First-principles data

Crystal & Symmetry & Case & Method & Remark & Result \\
\hline
Ba4PdAg3 & Pmm2 & Au substituting for Pd, 1 in 4 & DFT (r2SCAN) & - & DOS near E_F (about ±0.4 eV) 0.686 states/eV per atom \\
SrLa5In6 (1 0 0) & Immm, No. 71 & 8.3 Å film & hybrid DFT (HSE06) & doubtful: it includes the strain energy of another functional's geometry & surface energy γ 0.8 J/m^2 \\
Y2RuIr3Ga4 & P-4m2, No. 115 & - & rMS-RPBEl & - & DOS near E_F (about ±0.4 eV) 0.486 states/eV per atom \\
Fe7GaN2 & Fm-3m & - & DFT (r2SCAN) & - & DOS near E_F (about ±0.4 eV) 0.681 states/eV per atom; spin polarization near the Fermi level -68.55 %; max. atomic spin moment m_s 3.146 μB \\
In7GaSe4S4 & P3m1, No. 156 & point defect Sb_S (site 2 of 4), 1 in 12 & PET-OMAD-S+D3(BJ) (machine-learned potential) & - & energy of substitution 2.0 eV \\
4Hc-TaSe2 & - & point defect Ti_Ta (site 1 of 2), 1 in 16 & r²SCAN+D3(BJ) & doubtful: the cells may differ in a second way, such as a distortion that only some of them made, so their differences needn't come from the stated change & DOS near E_F (about ±0.4 eV) 0.568 states/eV per atom \\
Cu2FeAlO4 (10-10) & P-3m1, No. 164 & 9.8 Å film & DFT (r2SCAN) & - & max. atomic spin moment m_s 3.986 μB \\
CaPb2Br6 & - & point defect Te_Br (next to 3 Pb) in a sheet, 1 in 18 & hybrid DFT (HSE06) & doubtful & VBM depth below vacuum 7.0 eV \\